Computed values

Compound & Space group & System & Method & Result \\
\hline
GaPd2Th & Pnma, #62 & - & r2SCAN & density 10.96 g cm⁻³; formation energy with respect to competing phases -2 meV atom⁻¹; cohesive energy (E_coh) 5.12 eV/atom; density of states at the Fermi energy 0.42 per eV per atom \\
Fe2BS & P6_3/mmc, #194 & double counting: fixed, kelvin: 600 & PBEsol+DMFT at 600 K with a fixed double counting & magnetic-ion character at the poorer band edge in DMFT, set to 0 if gapless or if a wide band determines the gap 0.0 %; mean persistent Fe moment (DMFT) 1.3 μ_B \\
Sr4Cs2I9 & P-1, #2 & - & r2SCAN+rVV10 & ΔHf -1.8 eV/atom \\
CrCs2Se2 & Immm, #71 & - & r2SCAN & ΔHf -1.1 eV/atom \\
VTi2O6 & C2/m, #12 & - & r2SCAN+U+rVV10 & magnetic moment per atom 0.0 μ_B/atom \\
Bi2NiMn2 & P6_3mc, #186 & - & r2SCAN & density 9.23 g cm⁻³; formation energy with respect to competing phases 49 meV atom⁻¹; cohesive energy (E_coh) 3.22 eV/atom; density of states at the Fermi energy 0.27 per eV per atom \\
AlMnLa2O6 & C2/m, #12 & - & r2SCAN+U & largest local moment 3.30 μ_B; magnetization 0.00 T; E(lowest non-FM order) − E(FM) -3.8 meV per magnetic atom \\
V8MgO9 & C2/m, #12 & - & r2SCAN & ΔHf -2.3 eV/atom \\